DFT results

Within r2SCAN+rVV10, the band of the N-H stretch of hydrogen-bonded NH bonded to two Si (one mode per cell) at the reacting site after the step N-H* + HfI4 → N-HfI3* + HI on β-Si3N4(0001) functionalized with NH2 at 6.0/nm² and NH at 6.0/nm² (simulation cell of 1.5 nm²) (remark: such values missed their lab check in r2SCAN+rVV10; the product may have lower forms; rough for a hydrogen-bonded group) is found to have an anharmonic vibrational frequency in the Morse approximation of 2877 cm-1.